Computed values

| crystal | space group | theory | remark | result |
|---|---|---|---|---|
| PbSnH8 | No. 38 | DFT-LDA | doubtful: it relaxed to a cell whose proportions differ from the given one's by over 8% | density of states within about 0.2 eV of the Fermi level 0.143 states/eV per atom |
| carbon dioxide | No. 180 | MS2 | doubtful: it includes the strain energy of another functional's geometry | formation energy -0.55 eV/atom |